When tetragonal Al1 C3 W8 (P422, No. 89) is calculated with r2SCAN, the enthalpy of formation is 0.41 eV atom⁻¹.